Calculated properties

According to r²SCAN, Li$_{4}$SrIn$_{8}$ in I4/mmm, #139 has an imaginary dielectric function ε$_{2}$ (interband only) at 0.5 eV of 111, an imaginary dielectric function ε$_{2}$ (interband only) at 0.75 eV of 63, an imaginary dielectric function ε$_{2}$ (interband only) at 1 eV of 52, an imaginary dielectric function ε$_{2}$ (interband only) at 1.25 eV of 50, an imaginary dielectric function ε$_{2}$ (interband only) at 1.5 eV of 33 and an imaginary dielectric function ε$_{2}$ (interband only) at 2 eV of 22.

According to r²SCAN, HfMn$_{2}$Si$_{2}$ in I4/mmm, #139 has a small-sphere absorption in water over the 400–700 nm range of 16 μm²/μm³ and a small-sphere absorption in water over the 700–1350 nm range of 5.9 μm²/μm³.

According to r²SCAN, 119Sn Mössbauer spectroscopy of In$_{3}$Ga$_{8}$Sn in P3m1, #156 has a Sn isomer shift relative to CaSnO$_{3}$ or SnO$_{2}$ of 3.03 mm/s, a QS(Sn) of 0.31 mm/s, a principal EFG component V$_{zz}$ at the Sn site of -3.76 ×10²¹ V/m² and a Sn-site field-gradient asymmetry parameter of 0.00.

At the r²SCAN level, SnP$_{7}$ in P2$_{1}$/c, #14 shows a bulk-to-shear modulus ratio of 1.40, a longitudinal sound velocity v$_{L}$ of 4.46 km s⁻¹, a shear-wave speed c$_{s}$ of 2.70 km s⁻¹, a mean acoustic wave velocity of 2.98 km s⁻¹, a Debye temperature θ$_{D}$ of 316 K and a minimum lattice contribution to the thermal conductivity of 0.69 W m-1 K-1.

According to r²SCAN+U, MnFe$_{2}$F$_{8}$ in I-42m, #121 has a splitting between the top valence band and the next same-spin band of 0.35 eV.

At the r²SCAN level, CsPbScF$_{6}$ in P312, #149 shows a basal-plane hole effective mass of 5.5 mₑ.

At the r²SCAN level, TaCoGe in Pnma, #62 shows a number of 4p electrons per germanium atom in filled states of 3.1 and a mean energy of the filled germanium 4p states measured from the Fermi level of -4.38 eV.

At the r²SCAN level, PdAs$_{2}$O$_{6}$ in Pmna, #53 shows an elastic stiffness C44 of 13.7 GPa, an elastic stiffness C55 of 6.4 GPa and an elastic stiffness C66 of 21.3 GPa.

According to r²SCAN+U+rVV10, Ti$_{3}$SeCl$_{7}$ in P3, #143 has a minimum titanium–chlorine bond distance d$_{min}$ of 2.39 Å and a minimum titanium–selenium bond distance d$_{min}$ of 2.53 Å.

According to r²SCAN, Sc$_{3}$PtGa$_{3}$Ge$_{2}$ in P-62m, #189 has an imaginary dielectric function ε$_{2}$ (interband only) at 3 eV of 19 and an imaginary dielectric function ε$_{2}$ (interband only) at 5 eV of 9.9.

According to r²SCAN+U, Mg$_{30}$CoMnO$_{32}$ in P4/mmm, #123 has a V/N of 9.4 A^3/atom.

At the r²SCAN level, GeAs$_{4}$S$_{8}$ in F-43m, #216 shows a splitting of the top two valence bands of 0.00 eV.

According to r²SCAN, BaAgMnSe$_{3}$ in P2$_{1}$/m, #11 has a number of 4d electrons per silver atom in filled states of 9.8, a mean energy of the filled silver 4d states measured from the Fermi level of -4.04 eV, a number of 5p electrons per barium atom in filled states of 6.0, a mean energy of the filled barium 5p states measured from the Fermi level of -13.05 eV, a number of 3d electrons per manganese atom in filled states of 5.3 and a mean energy of the filled manganese 3d states measured from the Fermi level of -3.30 eV.

At the r²SCAN+rVV10 level, SrSnOSe in Pnma, #62 shows an average electron effective mass of 0.64 mₑ.

At the r²SCAN level, HfZr$_{4}$Cu in P4/mmm, #123 shows an average Bader volume per Hf atom of 25.1 Å3, an average Bader volume per Zr atom of 20.5 Å3 and an average Bader volume per Cu atom of 19.7 Å3.

At the r²SCAN level, BaSrGa2 in Amm2 shows a number of 5p electrons per barium atom in filled states of 6.0, a mean energy of the filled barium 5p states measured from the Fermi level of -13.94 eV, a number of 4s electrons per gallium atom in filled states of 1.4, a mean energy of the filled gallium 4s states measured from the Fermi level of -5.80 eV, a number of 4p electrons per gallium atom in filled states of 2.8 and a mean energy of the filled gallium 4p states measured from the Fermi level of -1.48 eV.